First-principles data

| Formula | System | Functional | Remark | Result |
|---|---|---|---|---|
| AlN | substitutional Ga impurity at the Al site adjacent to a vacant Al site, charge -3, atom: N with 2 Al at 1.78 Å and 1 Ga at 1.85 Å, 1.9 Å from the defect | DFT-r2SCAN | - | ground-state partial charge on nitrogen from Bader analysis -2.09 e; N Bader charge variation ΔQ with respect to the perfect lattice 0.32 e |
| β-Si3N4(0001) surface with 6.0 OH and 6.0 NH groups per nm² | surface N atom (bonded to 2 H and 2 Si; donating 2 H bonds to O; 1.3 Å below the adsorbate-free surface's top heavy atom) beside intact adsorbed BF3, coverage 0.67 per nm² | r²SCAN on r²SCAN+rVV10 geometries | the surface is metastable, as it has a lower form; a bond of the surface opens | Bader effective charge of nitrogen in the ground state -1.82 e; Bader charge on core-ionised N, counting the hole's positive charge -1.59 e |